{"compound": "tetragonal TiHfPb2O6", "space_group": "I4mm", "method": "HSE03", "calculated electronic band gap [eV]": 3.24}
{"compound": "monoclinic Ge11Si", "space_group": "Cm", "method": "PET-OMAD-S (machine-learned potential)", "remark": "without LO-TO splitting", "top zone-centre optical mode [cm⁻¹]": 375}
{"compound": "orthorhombic ZrY2O5", "space_group": "Cmcm", "method": "B3LYP", "calculated electronic band gap [eV]": 6.21}
{"compound": "tetragonal ZnMgO2", "space_group": "P4/mmm", "method": "PET-OMat-S (machine-learned potential)", "mean atomic volume [Å^3/atom]": 9.9}
{"compound": "NiCu7", "space_group": "Fm-3m", "system": "-1% biaxial strain in the (001) plane", "method": "EAM (force field)", "mean atomic volume [Å^3/atom]": 11.7}
{"compound": "trigonal NbW4HfC6", "space_group": "P3m1", "method": "PET-MAD-S 1.6 (machine-learned potential)", "lowest optical-branch frequency at the BZ center (negative for an imaginary mode) [cm⁻¹]": 53.69}
{"compound": "orthorhombic PbBr2", "space_group": "Pnma", "system": "+1% uniaxial strain along [100]", "method": "r2SCAN+rVV10", "calculated minimum direct band gap [eV]": 2.931}
{"compound": "triclinic Na6AsPS4Se4", "space_group": "P1", "system": "+1% biaxial strain in the (001) plane", "method": "PET-OMAD-S+D3(BJ) (machine-learned potential)", "mean atomic volume [Å^3/atom]": 21.2}
{"compound": "orthorhombic Hg3Mg2Te5", "space_group": "Imm2", "system": "+0.75% shear strain between [100] and [010]", "method": "PET-OMat-S+D3(BJ) (machine-learned potential)", "strain energy [meV/atom]": 0.045, "shear component of the stress tensor [GPa]": 0.052}
{"compound": "tetragonal CoCrBi2O6", "space_group": "P4mm", "method": "PBEsol", "unit cell dimension a [Å]": 3.783, "lattice constant c [Å]": 7.913, "volumetric mass density [g cm⁻³]": 9.161, "nearest-neighbor distance averaged over all atoms [Å]": 1.983}
{"compound": "orthorhombic ZnCdTe2", "space_group": "Pmm2", "system": "+1% biaxial strain in the (001) plane", "method": "bond-order (force field)", "mean atomic volume [Å^3/atom]": 30.8}
{"compound": "trigonal Al2PAs", "space_group": "P3m1", "system": "at 1.5 GPa", "method": "PBE", "mean atomic volume [Å^3/atom]": 21.7}